Computed values

bare (110) face of tungsten, reaction Ta(NtBu)(NMe2)3 → Ta(NMe2)3* + NtBu* (Ta(NtBu)(NMe2)3 = (tert-butylimido)tris(dimethylamido)tantalum), surface cell area 1.13 nm²
functional: r2SCAN+rVV10
remark: not checked against measurements
energy of the adsorbed products relative to the separated reactants, with surface annealing: -5.51 eV

splitting of surface-bound CH3C(CH3)NC into surface-bound CH3C(CH2)NC and H on the Ni/Si-terminated (111) face of NiSi already carrying 13.0 adsorbed silicon atoms per square nanometer, supercell area of 1.16 nm²
functional: optB88-vdW//rev-vdW-DF2
remark: not checked against measurements; the surface itself rearranges
surface reaction energy ΔE, each adsorbate in its own cell: -0.18 eV

aminated monoclinic HfO2(001), with 3.8 bridging NH2 and 3.8 bridging OH per nm², reaction NH2* + aniline → NHPh* + NH3, 1.06 nm² cell
functional: optB88-vdW//r2SCAN+rVV10
remark: not checked against measurements; the slab has a lower form
final-state energy with products adsorbed, relative to reactants at infinite separation: -0.23 eV
net reaction energy with reactants and products at infinite separation: 0.06 eV
reaction energy for desorption of the gaseous product: 0.29 eV

bare Pt(111), reaction Ru(dmbd)(CO)3 → Ru(CO)3* + dmbd* (Ru(dmbd)(CO)3 = tricarbonyl(2,3-dimethylbutadiene)ruthenium), 1.07 nm² cell
functional: r2SCAN+rVV10
remark: not checked against measurements; its electronic state is in doubt
final-state energy with products adsorbed, relative to reactants at infinite separation: -2.09 eV

ring cleavage of cyclo[BBB]* to give BBB* on the (211) facet of Ir
functional: r2SCAN+rVV10//rev-vdW-DF2
remark: not checked against measurements
surface reaction energy ΔE, each adsorbate in its own cell: -0.78 eV

Cu2O(100) surface bearing 5.6 bridging OH groups per nm², representing the native oxide of copper, reaction O-H* + Ru(tmm)(CO)3 → O-Ru(CO)3(tmm·H)* (Ru(tmm)(CO)3 = tricarbonyl(trimethylenemethane)ruthenium), surface cell area 1.43 nm²
functional: r2SCAN+rVV10
remark: not checked against measurements
final-state energy with products adsorbed, relative to reactants at infinite separation: -0.55 eV

clean GaN(10-10) surface, reaction Sc (adatom) + Ga (top layer) → Sc (top layer) + Ga (adatom) (an adatom's exchange into the top layer), 1.32 nm² supercell
functional: r2SCAN+rVV10
remark: not checked against measurements
net energy change on reaction, ΔE: -1.56 eV
reaction energy into the product at the optimal site identified: -1.64 eV

reaction Al(dmap)I* → AlI* + dmap* on Al-terminated θ-CuAl2(001), dmap: 1-dimethylamino-2-propoxide
functional: RPBE//rev-vdW-DF2
remark: this method puts whole depositions too far uphill
surface reaction energy ΔE, each adsorbate in its own cell: 0.47 eV

a-GeS2, reaction Ge-S + H2O → Ge-OH + H-S of one molecule with one Ge-S bond, single typical site: bond length 2.23 Å, Ge under attack with 4 S neighbors, departing S with 2 Ge neighbors and a bond angle of 109°
functional: PBE0-D3(BJ) on r2SCAN+rVV10 geometries
remark: the same calculation in r2SCAN+rVV10 missed its lab check on reaction energies; a learned potential made the glass
reaction energy relative to the gas-phase molecule and the pristine glass (negative = exothermic): 0.53 eV

bare RuAl(110), etch step XeF2(g) → F (on 2 Al) + XeF (on 1 Ru) (XeF2 breaking its Xe-F bond), 1.00 nm² cell
functional: RPBE//r2SCAN+rVV10
remark: not checked against measurements; its electronic state is in doubt; r2SCAN+rVV10's magnetism here may be an artefact
energy of the product relative to the separated reactants: -2.16 eV

bare (0001) face of cobalt, reaction Hf(NMe2)4 → Hf(NMe2)3* + NMe2* (Hf(NMe2)4 = tetrakis(dimethylamido)hafnium) at a full inhibitor layer of 3-hexyne (bound by hexyne → C6H9* + ½ H2; 3.4 per nm²), less one molecule per cell,, surface cell area 1.47 nm²
functional: rev-vdW-DF2//r2SCAN+rVV10
remark: not checked against measurements
final-state energy with products adsorbed, relative to reactants at infinite separation: 0.77 eV

reaction MoH2(Cp)* → MoH(Cp)* + H* on Mo(321)
functional: optB88-vdW//rev-vdW-DF2
remark: this method puts whole depositions too far uphill
surface reaction energy ΔE, each adsorbate in its own cell: -0.17 eV